Calculated properties

Formula; Space group; System; Functional; Remark; Result
Ag₂MgC₂O₆; P1̄; -; GGA-PBEsol; -; conduction-band effective mass 0.59 m_0
Si₂GeN₄ (010) surface; P2₁/m; thickness t = 5.9 Å; revPBE+D3(BJ); -; conduction band minimum below the vacuum level 4.2 eV
intermetallic Ag₃Sn (100) surface; Pmmn; thickness t = 9.5 Å; LDA; -; E_surf 0.8 J/m²
WPtS₃Te; P3m1; neutral sulfur on the platinum site, 24-atom simulation cell; rev-vdW-DF2; -; "mean radial shift ⟨Δr⟩ of the defect's first neighbours (negative if inward) 0.056 Å; largest atomic shift in the host crystal 0.067 Å"
Te₁₁Se; P1; neutral oxygen interstitial, 36-atom simulation cell, Te-rich chemical potentials; PBE+D3(BJ); doubtful: it includes the strain energy of another functional's geometry; defect formation energy -0.5 eV
ScIn2GaO6; R3; -; revPBE; -; "calculated widest band gap in the vicinity of the Fermi level 2.525 eV; calculated energy separation between the highest filled and lowest empty states 2.525 eV"
NbTaC2; P4/mmm; (110) surface, 11.2 Å film; GGA-PBE; -; E_surf 1.5 J/m²
BiSbTe3; C2/m; sheet, 1 layer; PBEsol+D3; -; calculated minimum vertical band gap 1.081 eV
Ag₂Bi₂TeSCl₄; Amm2; -; GGA-PBE; doubtful: it includes the strain energy of another functional's geometry; formation energy referenced to the Cmcm phases of AgBiSCl₂ and AgBiTeCl₂ -3.702 meV atom⁻¹
K₄Na₄AsPCl₂; Pm; neutral sodium vacancy (next to 3 Cl and 1 P), 24-atom simulation cell; GGA-PBEsol; doubtful: the moment doesn't fit the electron count, so bands are partly filled on this k-mesh; "total spin moment ms of the cell 0.842 μB; maximum site-projected spin moment 0.109 μB"
Bi2O2S; I4/mmm; (100) surface, 3.8 Å film; SCAN; -; conduction band minimum below the vacuum level 3.4 eV
HfZrSi2; P21/c; -; PET-OMat-S (machine-learned potential); -; formation enthalpy -0.9 eV per atom
rutile hafnium dioxide (001) surface; P4₂/mnm; thickness t = 11.2 Å; RPBE; doubtful: it includes the strain energy of another functional's geometry; E_surf 1.7 J/m²
PbSnSSe (112̄0) surface; R3m; thickness t = 10.7 Å; LDA; -; ionization potential (IP) 4.6 eV
cubic indium digermanate; -; neutral indium on the germanium site, 44 atoms per supercell, pure elements as reference; SevenNet-l3i5 (machine-learned potential); -; defect formation energy 2.0 eV
hafnium tantalum niobium carbide HfTaNbC₃; I4mm; -; r²SCAN; -; volume 12 Å^3/atom